| crystal | symmetry | theory | cohesive energy [eV per atom] |
|---|---|---|---|
| KVO₃ | Pbcm, #57 | r²SCAN | 5.35 |
| half-Heusler ZrCoSb | F-43m | r²SCAN | 5.09 |